r2SCAN+rVV10 run on bare amorphous HfO2, reaction [C4H9S]* + MoCl5 → Cl* + [C4H9S]MoCl4 at a full inhibitor layer of butanethiol (bound by BuSH → C4H9S* + H*; 0.8 per nm²), 1.19 nm² cell (remark: one patch of a glass that a learned potential made) finished: Bader charge on the reacting Hf atom in the transition state = 2.69 e, Bader charge on the reacting S atom in the transition state = -0.38 e, Bader charge on the reacting Mo atom in the transition state = 2.02 e, Bader charge on the reacting Cl atom in the transition state = -0.54 e
B2GP-PLYP-D3(BJ)//ωB97X-D3(BJ) run on unimolecular decomposition of RuBr(CO)4(g) to Ru(CO)4(g) and Br(g) (remark: not checked against measurements) finished: bond cleavage energy at 0 K = 2.21 eV
rev-vdW-DF2 run on CH(ads) on Zn-precovered Ir(111) with an Zn areal density of 15.5 × 10^14 cm⁻², cell cross-section 1.03 nm^2 finished: net adsorbate charge (Bader partitioning of the electron density) = -0.81 e, adsorption-induced work function shift Δφ = 0.03 eV, highest harmonic vibrational frequency of the adsorbate = 3047 cm⁻¹
DFT-HSE06 run on 4H-carborundum (#186), vacancy–Ti complex (V_C–Ti_Si), hk pair with h on the C sublattice and k on the Si sublattice, net magnetic moment 1 μB when the charge is -1 and 0 μB when it is -2 (remark: such values missed their lab check) finished: photoluminescence linewidth at 0 K for recombination of a valence-band hole with the defect in charge state -2 = 0.39 eV